formula & system & method & nearest-neighbor distance from the molecule's Cl to inhibitor F [Å] & precursor Hf height above the top non-hydrogen atom of the undisturbed layer [Å] & q$_{Bader}$ of the adsorbed molecule [e] \\
\hline
clean Ru(0001) surface & HfCl4 adsorbed on a full inhibitor layer of CF3C2H4SH (bound by CF3C2H4SH → C3H4SF3* + ½ H2; 5.7 per nm²), slab cell with a surface area of 1.57 nm² & r2SCAN+rVV10 & 3.25 & 3.0 & 0.03 \\